Simulation summary

Formula	Space group	Case	Functional	Remark	Result
TeSe2	C2	-	HSE06+D3	-	smallest first-neighbour distance of selenium 2.380 Å; longest Se–neighbour distance in the first coordination sphere 2.563 Å
CaS3	Aea2	-	DFT-HSE06	-	atomic volume 23 Å³ per atom
VSSe	P3m1	same cell size and shape as HfSSe	HISS	-	largest on-site spin moment 1.806 μB
In4PAs2Sb	P-42m	-	PET-OMAD-S (machine-learned potential)	without LO-TO splitting	top zone-centre optical mode 286 1/cm
Ag2Li2SrP2	R-3m	same cell size and shape as Na2Li2SrP2	DFT-r2SCAN	-	calculated bandgap energy 0.4 eV
TaW4	I4/mmm	-	PET-OMAD-S (machine-learned potential)	-	atomic volume 16 Å³ per atom
V4FeW3	Im-3m	-	DFT-PBEsol	-	compression modulus 261 GPa
CdPbS2	P4/mmm	-	LAK	-	heat of formation -0.7 eV per atom
Ca8AgAu3	P422	-	DFT-r2SCAN	without LO-TO splitting	top zone-centre optical mode 190 1/cm
Ba4Pd4Te3Se	Imm2	(010) in-plane biaxial strain of +1%	DFT-r2SCAN	-	lattice parameter along the a axis 4.726 Å; unit-cell parameter b 17.89 Å; lattice constant c 8.190 Å; mass per unit volume 6.892 g cm⁻³; average distance from each atom to its closest neighbor 2.954 Å; smallest first-neighbour distance of tellurium 2.730 Å
RbAuSeTe2	C2/c	-	DFT-r2SCAN	-	mean Te-site bond distance (CN = 2) 2.617 Å
MgZnCl4	I-4	-	SOGGA11	-	calculated bandgap energy 5.7 eV